Calculations on gaseous GeCl3(NCO) (name: trichloro(isocyanato)germane) with binary-encounter-Bethe (BEB) theory on G0W0 levels//ωB97X-D3(BJ) (remark: not checked against measurements) yield an electron energy at the peak of the ionization cross section of 76 eV. Calculations on CdS (cadmium sulfide) in P63mc (wurtzite-type, stretched along [10-10] with transverse and shear stresses relaxed to zero) with r²SCAN yield a transverse strain (perpendicular to the load and to [-12-10], at 1% tensile strain) of -0.2 %, a transverse strain (perpendicular to the load and to [-12-10], at 2.5% tensile strain) of -0.7 %, a transverse strain (perpendicular to the load and to [-12-10], at 5% tensile strain) of -1.4 %, a transverse strain (perpendicular to the load and to [-12-10], at 7.5% tensile strain) of -2.3 %, a transverse strain (perpendicular to the load and to [-12-10], at 10% tensile strain) of -3.4 % and a transverse strain (perpendicular to the load and to [-12-10], at 12.5% tensile strain) of -4.4 %. With r2SCAN with HSE06 band edges, we obtain for ruthenium incorporated on the aluminum sublattice in Al8As7Sb in F-43m (ordered alloy, 16e site, first shell of 3 As and 1 Sb atoms, mean neighbour distance 2.49 Å) a highest stable charge of 1 e and a lowest stable charge of -1 e. With PBEsol, we obtain for an adsorbed niobium cluster of 3 atoms on clean GaAs(110) (lowest-energy structure found, unreacted with the surface) (remark: the same calculation in r2SCAN+rVV10 missed its lab check; an atom lies within the surface; the flat form isn't level) a binding energy per atom against isolated adatoms (positive if bound) of 1.32 eV and an energy per atom relative to the bulk metal of 1.21 eV. With r2SCAN ΔSCF, we obtain for an In atom (with a share of the trapped electrons; neighbours O at 2.12, 2.18, 2.26 and 2.45 Å; nearest metal Ga at 3.10 Å; 1.76 Å from the defect) at an O vacancy (charge 0; the missing O was bonded to 2 In and 1 Ga; nearest metals In at 1.5 Å, In at 1.8 Å, Ga at 2.2 Å, In at 3.6 Å and Ga at 3.7 Å) in amorphous oxide with a metal composition of In:Ga:Zn = 3:2:1 (remark: not checked against measurements; a learned potential made the glass; the structure isn't a minimum in HSE06) a core-level In 3d binding-energy shift (relative to its element's mean in the defect-free film) of -0.23 eV. With LAK on r2SCAN geometries, we obtain for an H atom (neighbours Zn at 1.64 Å (which has 3 O), Zn at 1.65 Å (3 O); nearest O at 2.45 and 2.72 Å) at interstitial H (charge -1; as H on metal; nearest metals Zn at 1.6 Å, Zn at 1.7 Å, In at 3.3 Å, Zn at 3.5 Å and In at 3.6 Å) in amorphous In-Zn oxide (In:Zn = 1:1) (remark: such values missed their lab check, which had only other elements; a learned potential made the glass; usually not the lowest form at this charge; the sign means little, as η is near 1) a quadrupole coupling C_Q of ²H of 0.051 MHz and a field-gradient asymmetry η of 0.99. Calculations on a Cl atom (in C2H6ClSi; bonded to Si, and to Hf of the surface) of reacted SiMe2Cl2 (split into C2H6ClSi (on Hf and O) and Cl (on Hf)) on bare monoclinic HfO2(-111) (coverage 0.76 per nm²) with PBEsol ΔSCF on r2SCAN+rVV10 geometries (remark: not checked against measurements; other products may be lower) yield a core-level Cl 2p3/2 binding-energy shift (relative to Cl bonded to Si in gaseous SiMe2Cl2) of -0.59 eV. Calculations on a nitrogen dangling bond with three Ga neighbours plus an added F atom, near the interface of Si3N4 grown on the polar faces of GaN (in the GaN, 1.1 Å away from interface 2 with Si3N4, nitrogen face (000-1)) with r²SCAN (remark: one site in one model; the site was built around H, so may be tight; a lower structure may be missing; the passivant doesn't stay bonded at the defect; the defect moves or rebonds away from this site; its depth differs with its charge; not checked against measurements) yield a binding energy (positive if bound) relative to a free F atom (charge -1 before and after) of 3.37 eV, a binding energy (positive if bound) relative to a free F atom (Fermi level at mid-gap of GaN) of 3.37 eV and a binding energy (positive if bound) relative to a free F atom (Fermi level at the CBM of GaN) of 4.53 eV. With ωB97X-D3(BJ), we obtain for the gas-phase GeCl4 + GeH3 → GeCl3 + GeH3Cl abstraction transition state (along the doublet reaction coordinate) a Ge-Cl distance (breaking bond) of 2.29 Å, a Ge-Cl Mayer bond order (breaking bond) of 0.76, a Ge-Cl distance (forming bond) of 2.55 Å and a Ge-Cl Mayer bond order (forming bond) of 0.39. With r2SCAN ΔSCF on r2SCAN+rVV10 geometries, we obtain for a Cl atom (in ClH2Si; bonded to Si) of the adsorbed product of the step SiH2Cl2 → SiH2Cl* + Cl* on clean Cu(100) (surface coverage 0.99 nm⁻²) (remark: its lab check passed, but had no case like this; the product may have lower forms) a core-level Cl 2p3/2 binding energy (from the Fermi level, calibrated to one measured line) of 199.02 eV. Calculations on the gas-phase dissociative electron attachment e⁻ + Cu(nacnac)(OH2) → Cu(OH2) + nacnac⁻ (nacnac: N,N'-dimethyl-2,4-pentanediiminato) with r2SCAN-D4//ωB97X-D3(BJ) (remark: not checked against measurements) yield a thermochemical threshold energy at 0 K of 2.05 eV. With r²SCAN, we obtain for the carbon-beryllium pair (C(N)–Be(B)) in zinc-blende boron nitride (charge 0, atom: B with 1 C at 1.55 Å and 3 N at 1.55 to 1.61 Å, 1.5 Å from the defect) a Bader charge of B (ground state) of 2.12 e and a change in the Bader charge of B (from the perfect crystal) of -0.07 e. With rev-vdW-DF2, we obtain for an ordered monolayer of the amine C6H7N (R-NH2 → RNH2*, R = phenyl) on clean Pt(111) (grafting density 3.75 molecules/nm², 1 per simulation cell) a mean number of bonds to the surface of 1 per molecule and a bond length from the molecule's N to the surface's Pt of 2.20 Å. With HSE06 on r2SCAN geometries, we obtain for a Zn atom (bonded to 4 O; 3.85 Å from the defect) at an O vacancy (charge +2; the missing O was bonded to 1 Ga and 2 Zn; nearest metals Zn at 2.1 Å, Zn at 2.1 Å, Ga at 2.5 Å, Zn at 2.9 Å and Zn at 3.3 Å) in amorphous Ga-Zn-O with Ga:Zn = 1:2 (remark: such values missed their lab check; a learned potential made the glass; includes a lasting rearrangement of the glass) a quadrupole coupling C_Q of ⁶⁷Zn of 26.1 MHz. Calculations on the ligand transfer F* + Zn(CH3)2 → CH3* + ZnF(CH3), which hands CH3 to a top Al atom (originally bonded to 5 F) on fivefold-coordinated site on the α-AlF3 (01-12) surface (1.92 nm² surface cell) with r2SCAN+rVV10 yield a length of the new C-Al bond in the product of 1.96 Å. Calculations on perovskite-type SrHfO3 in which calcium replaces 4 of the strontium atoms in 8 formula units (single quasirandom supercell, fully relaxed at zero pressure, Pm phase, pseudocubic lattice parameters a ≤ b ≤ c) with LDA (remark: the same calculation in r2SCAN+rVV10 missed its lab check; the perovskite cell's tilts and polarity may come from its cation order) yield a soft-mode frequency along c of 190 cm-1 and a soft-mode share of the ionic permittivity along c of 0.10. Calculations on the etch step (*O)SiCl3 + HCl(g) + H2O(g) → *OH + H2O(g) + SiCl4(g) (HCl breaking the last Si-O back bond, with H2O as the proton's relay; once the site has reacted with 2 HCl) on SiO2(101) surface in the α-cristobalite phase with a silanol number of 4.9 OH/nm² (single silanols) (1.63 nm² surface cell) with RPBE//r2SCAN+rVV10 (remark: not checked against measurements; a proton is already shared or passed in the adsorbed state; other bonds change too) yield a co-adsorption energy of both molecules before reaction (negative if bound) of -0.31 eV. With harmonic transition-state theory on r2SCAN+rVV10//rev-vdW-DF2, we obtain for bromine transfer from adsorbed SiBrI to the Si-terminated HfSi(210) surface (b < c < a setting) to form adsorbed SiI (remark: the same calculation in rev-vdW-DF2 missed its lab check on barriers) a log10 of the forward rate constant in s⁻¹ (200 °C) of 11.1, a log10 of the forward rate constant in s⁻¹ (300 °C) of 11.4, a log10 of the forward rate constant in s⁻¹ (400 °C) of 11.6 and a log10 of the backward rate constant in s⁻¹ (300 °C, per site at unit coverages) of 9.5. With r2SCAN+rVV10, we obtain for yttrium atom replacing molybdenum in a free-standing 2H-MoSe2 monolayer (remark: such values missed their lab check) a transition level below conduction band (-1/-2) of -0.01 eV. With LAK on r2SCAN+rVV10 geometries, we obtain for 2H-MoTe2 (P63/mmc) with Tc on 4.17% of the Mo sites (5.4×10²⁰ cm⁻³) (bulk layered crystal, periodic array of neutral dopants, at the undoped r2SCAN+rVV10 lattice, site symmetry mm2, no spin-orbit coupling) (remark: not checked against measurements; another form is close in energy, and other methods may prefer it) a band velocity relative to the undoped band's (corrected for the array's band folding, conduction band, at the level that one electron per dopant would reach) of 0.92, a spectral weight kept by the unfolded band (conduction band, at the level that one electron per dopant would reach) of 83 %, a share of the band on Tc (conduction band, at the level that one electron per dopant would reach) of 9.5 % and a share of the band on the replaced atom before doping (conduction band, at the level that one electron per dopant would reach) of 3.1 %. Calculations on an unsupported (10-10) slab of corundum-type α-Ga2O3 (space group R-3c) containing 7 cation layers (Miller indices referred to a 5.0 × 5.0 × 13.4 Å cell, clean surface) with LDA on r2SCAN+rVV10 geometries (remark: not checked against measurements; it may have no barrier to the lower form; only metastable) yield a surface energy (mean of both faces) of 1.87 J/m², an energy relative to the bulk β (C2/m) phase of 554.3 meV per cation and a magnitude of the difference between its faces' vacuum levels of 0.00 eV. Calculations on an O atom (bonded to 2 In and 2 Zn at 1.94 to 2.23 Å) in amorphous oxide with a metal composition of In:Ga:Zn = 2:1:1 (defect-free, melt-quenched sample 8) with HSE06 on r2SCAN geometries (remark: such values missed their lab check; a learned potential made the glass) yield a quadrupole coupling C_Q of ¹⁷O of 2.52 MHz. With rev-vdW-DF2, we obtain for RhCl(PF3)2 adsorbed on Rh(211) precovered with 7.9 CH3 per nm² (1.78 nm² cell) (remark: the layer rearranges into a higher form than its reference, and a lower one may exist; a pose with a barely broken bond is lower; an adsorbed state may be short-lived; the search may have missed a lower arrangement of the layer) a net Bader charge on the adsorbate of -0.42 e, a work function change on adsorption of 0.25 eV and a highest harmonic wavenumber of the adsorbate of 817 cm-1. With LAK on r2SCAN geometries, we obtain for an O atom (bonded to 4 In; 3.68 Å from the defect) at interstitial H (charge -1; as a hydroxyl; nearest metals In at 2.4 Å, Zn at 2.5 Å, In at 2.7 Å, In at 2.9 Å and In at 2.9 Å) in amorphous In-Zn-O with In:Zn = 5:1 (remark: such values missed their lab check; a learned potential made the glass; it may ionize in a larger cell; metals trap two of the electrons, and in HSE06 such forms are almost never as stable as charge +1) a quadrupole coupling C_Q of ¹⁷O of 1.66 MHz. Calculations on a surface Zr atom (bonded to 6 O, and to Cl of the adsorbate; 1.3 Å below the adsorbate-free surface's top heavy atom; one of 2 alike) beside intact adsorbed MoOCl4 on bare, unpassivated (-111) surface of the monoclinic polymorph of ZrO2 (surface coverage 0.75 nm⁻²) with r2SCAN ΔSCF on r2SCAN+rVV10 geometries (remark: its lab check passed, but had no case like this; partly dissociated, with a bond stretched by over 18%; its calibration, in a metal, may not carry over; less sure for a transition metal in a compound) yield a core-level Zr 3d5/2 binding energy (from the vacuum level of the adsorbate-free surface, calibrated to one measured line) of 186.74 eV. With rev-vdW-DF2, we obtain for an individual gallium atom adsorbed on Si(111) whose outermost atoms are each terminated by one chlorine atom (remark: the same calculation in r2SCAN+rVV10 missed its lab check on metal adatoms) an adsorption energy from the free atom (negative if bound) of -1.602 eV. Calculations on the reaction Hf(NH3)Br* → HfBr* + NH3* on Hf/N-terminated HfN(100) with RPBE//rev-vdW-DF2 (remark: this method puts whole depositions too far uphill) yield a reaction energy (each species adsorbed separately) of 0.26 eV. With G0W0@ωB97X-D3(BJ)//ωB97X-D3(BJ), we obtain for gaseous AgCl(CO) (name: carbonylchlorosilver) (remark: not checked against measurements) a binding energy of occupied level 7 (counted from the highest, with levels of like energy grouped) of 18.5 eV, a binding energy of occupied level 8 (counted from the highest, with levels of like energy grouped) of 21.3 eV, a binding energy of occupied level 9 (counted from the highest, with levels of like energy grouped) of 23.0 eV and a binding energy of occupied level 10 (counted from the highest, with levels of like energy grouped) of 37.6 eV. Calculations on the first transition state in the aqueous cleavage of the Si-H bond of SiF3-H by HF with H3O⁺ (3 further explicit waters, etchant at 1 mol/L, its parts already together, associative path; at this point: Si-F forms, Si-O forms and H transfer) with B3LYP-D4/C-PCM yield a Si-H distance (bond to the leaving group) of 1.460 Å and a magnitude of the imaginary frequency of 114 cm-1. With HSE06 on r2SCAN geometries, we obtain for a Zn atom (with a share of the trapped electrons; neighbours O at 1.95, 2.00 and 2.27 Å; nearest metal Ga at 2.35 Å; 2.57 Å from the defect) at interstitial H (charge -1; as a hydroxyl; nearest metals Zn at 2.6 Å, In at 2.7 Å, Ga at 3.4 Å, Ga at 3.5 Å and Zn at 3.6 Å) in a-InGaZnO4 (low density, 5.24 g/cc) (remark: such values missed their lab check; a learned potential made the glass; metals trap two of the electrons, and in HSE06 such forms are almost never as stable as charge +1; includes a lasting rearrangement of the glass) a quadrupole coupling C_Q of ⁶⁷Zn of -31.1 MHz and a field-gradient asymmetry η of 0.85. Calculations on SiGe (F-43m) with O on 3.12% of the Si sites (7.3×10²⁰ cm⁻³) (ordered alloy, periodic array of neutral dopants, at the undoped r2SCAN lattice, site symmetry 3m, no spin-orbit coupling) with r²SCAN (remark: not checked against measurements; another form is close in energy, and other methods may prefer it) yield a shift of the valence band edge on doping (aligned at the host's cores) of -0.121 eV, a spectral weight kept by the valence band edge of 81 %, a share of the valence band edge on O of 1.9 %, a shift of the conduction band edge on doping (aligned at the host's cores) of 0.103 eV, a spectral weight kept by the conduction band edge of 80 % and a share of the conduction band edge on O of 1.1 %. Calculations on the reaction cyclo[CCCH2CH2CCCH2CH]* → cyclo[CCCH2CH2CCCHCH]* + H* on Ir(100) with harmonic transition-state theory on optB88-vdW//rev-vdW-DF2 (remark: the same calculation in rev-vdW-DF2 missed its lab check on barriers) yield a log10 of the forward rate constant in s⁻¹ (200 °C) of 3.3, a log10 of the forward rate constant in s⁻¹ (300 °C) of 5.2, a log10 of the forward rate constant in s⁻¹ (400 °C) of 6.6 and a log10 of the backward rate constant in s⁻¹ (300 °C, per site at unit coverages) of 3.1.